DFT results

At the r²SCAN ΔSCF on r²SCAN+rVV10 geometries level, a C atom (in a molecule with no bond to the surface; bonded to 2 O and C) of intact adsorbed acetic acid on SiO2(0001) (α-quartz, 9.7 geminal silanols/nm²) (coverage 0.70 per nm²) (remark: its lab check passed, but had no case like this; less sure, as electrons probably drifted into a level that the hole pulls down) shows a C 1s core ionization energy (relative to the vacuum level of the surface with no adsorbate, calibrated using one experimental peak) of 295.60 eV.
According to HSE06 ΔSCF on r²SCAN+rVV10 geometries, a C atom (in C11H13Hf; bonded to H, 2 C and Hf; one of 10 alike) of reacted HfCp2Me2 (split into C11H13FHf (with F from the slab, with no bond to the surface) and CH3 (on Si)) on β-Si3N4(0001) with 6.0 F and 6.0 NH per nm² (coverage 0.67 per nm²) (remark: its lab check passed, but had no case like this; other products may be lower) has a C 1s core ionization energy (relative to the vacuum level of the surface with no adsorbate, calibrated using one experimental peak) of 290.08 eV.
At the PBEsol ΔSCF on r²SCAN+rVV10 geometries level, a C atom (in C10H24N3W; bonded to 3 H and C; one of 6 alike) of the adsorbed product of the step W(NtBu)2(NMe2)2 → W(NtBu)2(NMe2)* + NMe2* on pristine TiN (100) facet (coverage 0.86 per nm²) (remark: its lab check passed, but had no case like this; the product may have lower forms; the hole is probably overscreened in this small cell) shows a BE(C 1s) relative to the Fermi edge with single-line experimental calibration of 285.42 eV.
At the PBEsol ΔSCF on r²SCAN+rVV10 geometries level, a C atom (bonded to 3 H and Pt; C-Pt 2.05 Å) of intact adsorbed Pt(MeCp)Me3 on bare Si(100), with buckled dimers (p(2×2)) (coverage 0.85 per nm²) (remark: its lab check passed, but had no case like this; partly dissociated, with a bond stretched by over 18%; at best metastable, as a reacted form is lower) shows a C 1s core ionization energy (relative to the vacuum level of the surface with no adsorbate, calibrated using one experimental peak) of 288.75 eV.